r²SCAN with independent particles and HSE06's gap, at 589 nm predicts that CaCdPI (P6_3mc, no. 186) (gap: HSE06, wavelength: 589, thickness: 500) has a n at 589 nm (for ħω < direct Eg) of 2.80 and a refractive-index anisotropy Δn at 589 nm (when below the direct energy gap) of 0.258.